DFT results

Compound & Space group & System & Theory & Remark & Result \\
\hline
AlAsGaSb & P3m1, trigonal & under biaxial strain of +2% in the (0001) plane & optB88-vdW & - & energy relative to the unstrained cell 8.412 meV/atom; mean in-plane stress, positive in tension 2.387 GPa \\
NaSrP & P-62m & -1% biaxial strain in the (0001) plane & DFT-PBE & without LO-TO splitting & highest zone-center phonon frequency 239 cm-1 \\